Crystal & Space group & System & Method & Remark & Electron affinity [eV] \\
\hline
Ca$_4$FeO$_5$ & I4/m & (001) surface plane, d$_{slab}$ = 9.4 Å & r2SCAN+rVV10 & doubtful: the run may have ended in a false, metastable or unconverged electronic or spin state & 1.5 \\
KPtO$_6$I & P312 & (11$\bar{2}$0) surface plane, d$_{slab}$ = 7.8 Å & DFT-HSE06 & - & 5.0 \\
ordered PbS$_{0.6}$Se$_{0.4}$ & C2/m & (100) surface plane, d$_{slab}$ = 12.2 Å & DFT-r2SCAN & - & 3.9 \\
NaHgPS$_4$ & I$\bar{4}$ & (100) surface plane, d$_{slab}$ = 15.9 Å & DFT-PBEsol & doubtful: the cells may differ in a second way, such as a distortion that only some of them made, so their differences needn't come from the stated change & 3.3 \\